Simulation summary

* tetragonal CuInO3SSr2 (space group P4/nmm, no. 129), n-type carriers: HSE06 with spin–orbit coupling maximum power factor per unit relaxation time (PF/τ) at room temperature 2.1 ×10¹⁰ W/(m K² s), maximum power factor per unit relaxation time (PF/τ) at 600 K 5.6 ×10¹⁰ W/(m K² s), maximum power factor per unit relaxation time (PF/τ) at 900 K 9.3 ×10¹⁰ W/(m K² s)
* Ba3ScRhO6 (space group R-3c): r²SCAN phonon cutoff frequency 597 cm⁻¹, highest LO phonon frequency at Γ 597 cm⁻¹, arithmetic mean of the phonon frequencies 285 cm⁻¹, Debye temperature θ_D from the average phonon frequency 546 K, maximum phonon gap width Δω_max 14 cm⁻¹, ZPE 53.0 meV per atom
* trigonal Mg4O9V2 (space group P-3c1, no. 165): r²SCAN percentage lattice strain Δa/a at 1% volume dilatation 0.31, percentage change in lattice constant c for a volume change of 1% 0.37
* MgFeSiO4 (space group Pnma): r²SCAN+U rms displacement of Si along the a axis at 298 K 0.065 angstrom, r.m.s. amplitude of vibration of silicon parallel to the b axis at 298 K 0.066 angstrom, r.m.s. amplitude of thermal vibration of Si along the c-axis at T = 298 K 0.055 angstrom, rms displacement of O along the a axis at 298 K 0.079 angstrom, r.m.s. amplitude of vibration of oxygen parallel to the b axis at 298 K 0.080 angstrom, r.m.s. amplitude of thermal vibration of O along the c-axis at T = 298 K 0.070 angstrom
* monoclinic yttrium polyphosphate (space group Cc, no. 9), hole-type charge carriers: r²SCAN with spin–orbit coupling (remark: The holes are so heavy that they may hop rather than move in bands, which the calculation assumes) maximum power factor per unit relaxation time (PF/τ) at room temperature 7.2 ×10¹⁰ W/(m K² s), maximum power factor per unit relaxation time (PF/τ) at 600 K 7.1 ×10¹⁰ W/(m K² s), maximum power factor per unit relaxation time (PF/τ) at 900 K 6.5 ×10¹⁰ W/(m K² s)
* tetragonal AlBiPd2Zr2 (space group I-42d, no. 122), hole-type charge carriers: r²SCAN with spin–orbit coupling (remark: The undoped crystal's own electrons and holes change the coefficient by 10 μV/K or more up to 10¹⁹ per cm³ at 600 K and up to 10²⁰ at 900 K, and the second set's often at heavier doping and lower temperature too. Those values, of which some even have their sign reversed, hang on the gap, and on giving electrons and holes the same relaxation time. HSE06 gives these bands a gap of 0.68 eV) Seebeck coefficient at 900 K and a carrier concentration of 1e+18 cm⁻³ -191 μV/K, Seebeck coefficient at 900 K and a carrier concentration of 1e+19 cm⁻³ -27 μV/K, Seebeck coefficient at 900 K and a carrier concentration of 1e+20 cm⁻³ 358 μV/K, Seebeck coefficient at 900 K and a carrier concentration of 1e+21 cm⁻³ 198 μV/K
* monoclinic MnS6Te2 (space group C2/m, no. 12): r²SCAN+rVV10 (remark: without LO-TO splitting) ω_max(Γ) 363 cm⁻¹
* monoclinic Cu2MgS2Se2Si (space group C2, no. 5): r²SCAN highest polar LO phonon frequency 514 cm⁻¹